{"compound": "wurtzite-structure AlN with 6.25% cation-site occupancy by hafnium and 2.08% charge-compensating metal-site vacancies", "system": "(0001) film, +1% biaxial strain, Al44Hf3N48 SQS cell, homogeneous polarization switching via the h-BN-like structure", "method": "PBEsol", "remark": "the same calculation in r2SCAN+rVV10 missed its lab check; real films switch at far lower fields", "intrinsic coercive field from max. dE/dP along the path, forward switching [MV/cm]": 22.8, "intrinsic coercive field from the maximum slope of the switching path, backward [MV/cm]": 22.8}
{"compound": "Ce-alloyed polar Pca2₁ ZrO2 with Ce on 12.5% of cation sites", "system": "film orientation (001), biaxial strain 0%, one Zr28Ce4O64 SQS, switching path: uniform, polar ↔ spacer layer swap", "method": "r2SCAN", "remark": "the same calculation in r2SCAN+rVV10 missed its lab check; real films switch at far lower fields", "intrinsic coercive field from max. dE/dP along the path, forward switching [MV/cm]": 6.6, "intrinsic coercive field from the maximum slope of the switching path, backward [MV/cm]": 5.8}
{"compound": "cation-codoped polar orthorhombic HfO2 containing La (6.25% of cation sites) and Ta (6.25% of cation sites)", "system": "(001) film, 0% biaxial strain, Hf28La2Ta2O64 SQS cell, homogeneous polarization switching via the tetragonal phase", "method": "r2SCAN+rVV10", "remark": "this method missed its lab check; the tetragonal structure is distorted; real films switch at far lower fields", "intrinsic coercive field from max. dE/dP along the path, forward switching [MV/cm]": 13.5, "intrinsic coercive field from the maximum slope of the switching path, backward [MV/cm]": 15.2}
{"compound": "polar orthorhombic (Pca21) HfO2 with Sr on 6.25% of the cation sites and compensating vacancies on 3.12% of the O sites", "system": "(111) film at 0% biaxial strain, one quasi-random Hf30Sr2O62 cell, uniform polarization reversal through the tetragonal structure", "method": "r2SCAN", "remark": "the same calculation in r2SCAN+rVV10 missed its lab check; the tetragonal structure is distorted; real films switch at far lower fields", "intrinsic coercive field from max. dE/dP along the path, forward switching [MV/cm]": 15.8, "intrinsic coercive field from the maximum slope of the switching path, backward [MV/cm]": 9.0}
{"compound": "cation-codoped polar orthorhombic Hf0.5Zr0.5O2 containing Y (3.12% of cation sites) and P (3.12% of cation sites)", "system": "stress-free, single Hf15Zr15YPO64 special quasirandom structure, collective polarization reversal through the Pbcm intermediate with oxygen crossing the cation planes", "method": "r2SCAN", "remark": "the same calculation in r2SCAN+rVV10 missed its lab check; real films switch at far lower fields", "intrinsic coercive field from max. dE/dP along the path, forward switching [MV/cm]": 35.2, "intrinsic coercive field from the maximum slope of the switching path, backward [MV/cm]": 38.1}
{"compound": "Pca21 ZrO2 with Se replacing 3.12% of the anions", "system": "Zr32O62Se2 simulation cell under stress-free conditions, homogeneous 180° switching with the roles of the ferroelectric and spacer layers reversed", "method": "PBEsol", "remark": "the same calculation in r2SCAN+rVV10 missed its lab check; real films switch at far lower fields", "intrinsic coercive field from max. dE/dP along the path, forward switching [MV/cm]": 13.1, "intrinsic coercive field from the maximum slope of the switching path, backward [MV/cm]": 8.9}
{"compound": "wurtzite ZnO containing 8.33 at.% cadmium relative to total cations", "system": "(0001) film, +2% biaxial strain, Zn44Cd4O48 SQS cell, homogeneous polarization switching via the h-BN-like structure", "method": "PBEsol", "remark": "the same calculation in r2SCAN+rVV10 missed its lab check; real films switch at far lower fields", "intrinsic coercive field from max. dE/dP along the path, forward switching [MV/cm]": 18.8, "intrinsic coercive field from the maximum slope of the switching path, backward [MV/cm]": 18.8}
{"compound": "polar orthorhombic (Pca21) HfO2 with Ti on 12.5% of the cation sites", "system": "(111) film at -2% biaxial strain, one quasi-random Hf28Ti4O64 cell, uniform polarization reversal with oxygen crossing the cation planes, through Pbcm", "method": "r2SCAN", "remark": "the same calculation in r2SCAN+rVV10 missed its lab check; real films switch at far lower fields", "intrinsic coercive field from max. dE/dP along the path, forward switching [MV/cm]": 15.4, "intrinsic coercive field from the maximum slope of the switching path, backward [MV/cm]": 14.8}
{"compound": "Zn-Si co-doped wurtzite GaN with 16.7% Zn and 16.7% Si on the cation sites", "system": "(0001) film, 0% biaxial strain, Ga32Zn8Si8N48 SQS cell, homogeneous polarization switching via the h-BN-like structure", "method": "r2SCAN+rVV10", "remark": "this method missed its lab check; real films switch at far lower fields", "intrinsic coercive field from max. dE/dP along the path, forward switching [MV/cm]": 46.0, "intrinsic coercive field from the maximum slope of the switching path, backward [MV/cm]": 46.8}
{"compound": "cation-codoped polar orthorhombic Hf0.5Zr0.5O2 containing Sr (6.25% of cation sites) and Ta (12.5% of cation sites)", "system": "zero external stress, single Hf13Zr13Ta4Sr2O64 SQS cell, concerted ferroelectric switching via tetragonal geometry", "method": "r2SCAN+rVV10", "remark": "this method missed its lab check; real films switch at far lower fields", "intrinsic coercive field from max. dE/dP along the path, forward switching [MV/cm]": 8.8, "intrinsic coercive field from the maximum slope of the switching path, backward [MV/cm]": 13.8}
{"compound": "Y-doped ferroelectric HfO2 (Pca21, 12.5% cation substitution, 3.12% of O sites vacant for charge compensation) with dopants filling adjacent (001) cation planes one after another", "system": "Hf28Y4O62 simulation cell under stress-free conditions, homogeneous 180° switching with the roles of the ferroelectric and spacer layers reversed", "method": "LDA", "remark": "the same calculation in r2SCAN+rVV10 missed its lab check; a more distorted form of the stress-free polar phase is lower; real films switch at far lower fields", "intrinsic coercive field from max. dE/dP along the path, forward switching [MV/cm]": 8.8, "intrinsic coercive field from the maximum slope of the switching path, backward [MV/cm]": 5.3}
{"compound": "Pca21 ZrO2 with S replacing 1.56% of the anions", "system": "stress-free Zr32O63S supercell, uniform polarization switching through the Pbcm phase, oxygen passing through the cation planes", "method": "r2SCAN", "remark": "the same calculation in r2SCAN+rVV10 missed its lab check; real films switch at far lower fields", "intrinsic coercive field from max. dE/dP along the path, forward switching [MV/cm]": 13.2, "intrinsic coercive field from the maximum slope of the switching path, backward [MV/cm]": 13.2}
{"compound": "cation-codoped polar orthorhombic Hf0.5Zr0.5O2 containing Sr (3.12% of cation sites) and Ta (6.25% of cation sites)", "system": "stress-free, single Zr15Hf14Ta2SrO64 special quasirandom structure, collective polarization reversal through the Pbcm intermediate with oxygen crossing the cation planes", "method": "LDA", "remark": "the same calculation in r2SCAN+rVV10 missed its lab check; real films switch at far lower fields", "intrinsic coercive field from max. dE/dP along the path, forward switching [MV/cm]": 17.4, "intrinsic coercive field from the maximum slope of the switching path, backward [MV/cm]": 17.9}
{"compound": "wurtzite-phase Al0.75Sc0.25N in which arsenic occupies 4.17% of the anion positions", "system": "zero pressure, single Al36Sc12N46As2 SQS realization, uniform (no nucleation or domain walls) switching through the layered hexagonal structure", "method": "PBEsol", "remark": "the same calculation in r2SCAN+rVV10 missed its lab check; real films switch at far lower fields", "intrinsic coercive field from max. dE/dP along the path, forward switching [MV/cm]": 19.2, "intrinsic coercive field from the maximum slope of the switching path, backward [MV/cm]": 16.9}
{"compound": "polar orthorhombic ZrO2 (No. 29) with Al on 6.25% of cation sites, filling adjacent cation planes perpendicular to the b axis one after another, and compensating vacancies on 1.56% of O sites", "system": "stress: 0, cell: Zr30Al2O63, polarization switching: homogeneous, path: via tetragonal", "method": "LDA", "remark": "the same calculation in r2SCAN+rVV10 missed its lab check; real films switch at far lower fields", "intrinsic coercive field from max. dE/dP along the path, forward switching [MV/cm]": 8.7, "intrinsic coercive field from the maximum slope of the switching path, backward [MV/cm]": 10.4}
{"compound": "Zn-Ge co-doped wurtzite AlN with 16.7% Zn and 16.7% Ge on the cation sites", "system": "zero pressure, single Al32Zn8Ge8N48 SQS realization, uniform (no nucleation or domain walls) switching through the layered hexagonal structure", "method": "PBEsol", "remark": "the same calculation in r2SCAN+rVV10 missed its lab check; real films switch at far lower fields", "intrinsic coercive field from max. dE/dP along the path, forward switching [MV/cm]": 35.3, "intrinsic coercive field from the maximum slope of the switching path, backward [MV/cm]": 34.3}
{"compound": "polar orthorhombic (Pca21) HfO2 with Sc on 12.5% of the cation sites and compensating vacancies on 3.12% of the O sites", "system": "Hf28Sc4O62 SQS (one configuration), (001) film strained biaxially by -2%, collective polarization reversal, anions crossing the cation planes, Pbcm-mediated", "method": "r2SCAN", "remark": "the same calculation in r2SCAN+rVV10 missed its lab check; includes an atom's hop to another site; real films switch at far lower fields", "intrinsic coercive field from max. dE/dP along the path, forward switching [MV/cm]": 17.5, "intrinsic coercive field from the maximum slope of the switching path, backward [MV/cm]": 17.5}
{"compound": "wurtzite AlN with Ca on 16.7% of the cation sites and Zr on 16.7% of the cation sites", "system": "(0001) film at +2% biaxial strain, one quasi-random Al32Ca8Zr8N48 cell, uniform polarization reversal through the layered hexagonal structure", "method": "r2SCAN+rVV10", "remark": "this method missed its lab check; real films switch at far lower fields", "intrinsic coercive field from max. dE/dP along the path, forward switching [MV/cm]": 20.3, "intrinsic coercive field from the maximum slope of the switching path, backward [MV/cm]": 20.5}
{"compound": "cation-codoped polar orthorhombic ZrO2 containing Y (3.12% of cation sites) and V (3.12% of cation sites)", "system": "zero external stress, single Zr30YVO64 SQS cell, concerted ferroelectric switching via tetragonal geometry", "method": "r2SCAN+rVV10", "remark": "this method missed its lab check; real films switch at far lower fields", "intrinsic coercive field from max. dE/dP along the path, forward switching [MV/cm]": 8.0, "intrinsic coercive field from the maximum slope of the switching path, backward [MV/cm]": 7.9}
{"compound": "polar orthorhombic (Pca21) ZrO2 with Tm on 6.25% of the cation sites and compensating vacancies on 1.56% of the O sites", "system": "stress-free, one quasi-random Zr30Tm2O63 cell, uniform polarization reversal with oxygen crossing the cation planes, through Pbcm", "method": "r2SCAN+rVV10", "remark": "this method missed its lab check; real films switch at far lower fields", "intrinsic coercive field from max. dE/dP along the path, forward switching [MV/cm]": 15.3, "intrinsic coercive field from the maximum slope of the switching path, backward [MV/cm]": 14.0}
{"compound": "polar orthorhombic (Pca21) HfO2 with In on 6.25% of the cation sites and compensating vacancies on 1.56% of the O sites", "system": "(111) film, +2% biaxial strain, Hf30In2O63 SQS cell, homogeneous polarization switching via the tetragonal phase", "method": "r2SCAN", "remark": "the same calculation in r2SCAN+rVV10 missed its lab check; the tetragonal structure is distorted; real films switch at far lower fields", "intrinsic coercive field from max. dE/dP along the path, forward switching [MV/cm]": 13.9, "intrinsic coercive field from the maximum slope of the switching path, backward [MV/cm]": 14.1}
{"compound": "ZrO2:(Sc,H) in the polar Pca2₁ phase, 6.25% cation-site Sc and 3.12% anion-site H", "system": "zero external stress, single Zr30Sc2O62H2 SQS cell, concerted ferroelectric switching via tetragonal geometry", "method": "PBEsol", "remark": "the same calculation in r2SCAN+rVV10 missed its lab check; real films switch at far lower fields", "intrinsic coercive field from max. dE/dP along the path, forward switching [MV/cm]": 10.3, "intrinsic coercive field from the maximum slope of the switching path, backward [MV/cm]": 9.4}
{"compound": "wurtzite-structure Al0.75Sc0.25N with 6.25% cation-site occupancy by silicon and 2.08% charge-compensating metal-site vacancies", "system": "(0001) film, +2% biaxial strain, Al32Sc12Si3N48 SQS cell, homogeneous polarization switching via the h-BN-like structure", "method": "PBEsol", "remark": "the same calculation in r2SCAN+rVV10 missed its lab check; real films switch at far lower fields", "intrinsic coercive field from max. dE/dP along the path, forward switching [MV/cm]": 15.3, "intrinsic coercive field from the maximum slope of the switching path, backward [MV/cm]": 15.7}
{"compound": "polar orthorhombic (Pca21) Hf0.5Zr0.5O2 with Sr on 3.12% of the cation sites and compensating vacancies on 1.56% of the O sites", "system": "Zr16Hf15SrO63 SQS (one configuration), (111) film strained biaxially by -2%, collective polarization reversal, anions crossing the cation planes, Pbcm-mediated", "method": "LDA", "remark": "the same calculation in r2SCAN+rVV10 missed its lab check; real films switch at far lower fields", "intrinsic coercive field from max. dE/dP along the path, forward switching [MV/cm]": 16.9, "intrinsic coercive field from the maximum slope of the switching path, backward [MV/cm]": 20.4}
{"compound": "ZrO2:(V,N) in the polar Pca2₁ phase, 12.5% cation-site V and 6.25% anion-site N", "system": "unstressed, a single quasi-random Zr28V4O60N4 supercell, uniform P reversal in which polar and spacer layers trade places", "method": "r2SCAN+rVV10", "remark": "this method missed its lab check; the polar phase is strongly distorted; a more distorted form of the stress-free polar phase is lower; real films switch at far lower fields", "intrinsic coercive field from max. dE/dP along the path, forward switching [MV/cm]": 6.7, "intrinsic coercive field from the maximum slope of the switching path, backward [MV/cm]": 0.7}
{"compound": "polar orthorhombic (Pca21) Hf0.75Zr0.25O2 with Y on 12.5% of the cation sites and compensating vacancies on 3.12% of the O sites", "system": "stress-free, single Hf21Zr7Y4O62 special quasirandom structure, collective polarization reversal through the Pbcm intermediate with oxygen crossing the cation planes", "method": "PBEsol", "remark": "the same calculation in r2SCAN+rVV10 missed its lab check; real films switch at far lower fields", "intrinsic coercive field from max. dE/dP along the path, forward switching [MV/cm]": 23.0, "intrinsic coercive field from the maximum slope of the switching path, backward [MV/cm]": 30.3}
{"compound": "Mg-Zr co-doped wurtzite GaN with 8.33% Mg and 8.33% Zr on the cation sites", "system": "(0001) film, +2% biaxial strain, Ga40Mg4Zr4N48 SQS cell, homogeneous polarization switching via the h-BN-like structure", "method": "PBEsol", "remark": "the same calculation in r2SCAN+rVV10 missed its lab check; real films switch at far lower fields", "intrinsic coercive field from max. dE/dP along the path, forward switching [MV/cm]": 26.6, "intrinsic coercive field from the maximum slope of the switching path, backward [MV/cm]": 26.4}
{"compound": "polar orthorhombic ZrO2 doped with 3.12% Mg (cation-site basis) with both compensating (1.56%) and uncompensated (1.56%) vacancies on the O sites", "system": "stress-free, single Zr31MgO62 special quasirandom structure, collective polarization reversal through the Pbcm intermediate with oxygen crossing the cation planes", "method": "LDA", "remark": "the same calculation in r2SCAN+rVV10 missed its lab check; real films switch at far lower fields", "intrinsic coercive field from max. dE/dP along the path, forward switching [MV/cm]": 13.2, "intrinsic coercive field from the maximum slope of the switching path, backward [MV/cm]": 12.9}
{"compound": "cation-codoped polar orthorhombic HfO2 containing Sc (3.12% of cation sites) and V (3.12% of cation sites)", "system": "zero external stress, single Hf30ScVO64 SQS cell, concerted ferroelectric switching via tetragonal geometry", "method": "LDA", "remark": "the same calculation in r2SCAN+rVV10 missed its lab check; real films switch at far lower fields", "intrinsic coercive field from max. dE/dP along the path, forward switching [MV/cm]": 16.3, "intrinsic coercive field from the maximum slope of the switching path, backward [MV/cm]": 15.9}
{"compound": "polar orthorhombic (Pca21) HfO2 with Ce on 12.5% of the cation sites", "system": "(111) film at -2% biaxial strain, one quasi-random Hf28Ce4O64 cell, uniform polarization reversal with oxygen crossing the cation planes, through Pbcm", "method": "r2SCAN+rVV10", "remark": "this method missed its lab check; real films switch at far lower fields", "intrinsic coercive field from max. dE/dP along the path, forward switching [MV/cm]": 17.1, "intrinsic coercive field from the maximum slope of the switching path, backward [MV/cm]": 15.3}
{"compound": "polar orthorhombic (Pca21) ZrO2 with Mg on 6.25% of the cation sites and Ta on 12.5% of the cation sites", "system": "stress-free, one quasi-random Zr26Ta4Mg2O64 cell, uniform polarization reversal with the polar and spacer layers swapping roles", "method": "r2SCAN+rVV10", "remark": "this method missed its lab check; another path to the same state is lower; real films switch at far lower fields", "intrinsic coercive field from max. dE/dP along the path, forward switching [MV/cm]": 8.9, "intrinsic coercive field from the maximum slope of the switching path, backward [MV/cm]": 10.1}
{"compound": "Sn-alloyed polar Pca2₁ ZrO2 with Sn on 6.25% of cation sites", "system": "film orientation (111), biaxial strain -2%, one Zr30Sn2O64 SQS, switching path: uniform, polar ↔ spacer layer swap", "method": "r2SCAN+rVV10", "remark": "this method missed its lab check; real films switch at far lower fields", "intrinsic coercive field from max. dE/dP along the path, forward switching [MV/cm]": 8.5, "intrinsic coercive field from the maximum slope of the switching path, backward [MV/cm]": 8.5}